## C12H12Br2N2Zn (space group P-1)
r²SCAN+rVV10 results
EFG tensor eigenvalue Vzz for Zn: -2.58 ×10²¹ V/m²
asymmetry parameter η of the Zn EFG tensor: 0.76
magnitude of the Zn quadrupole coupling constant: 7.61 MHz
frequency of the uppermost Zn NQR line: 2.10 MHz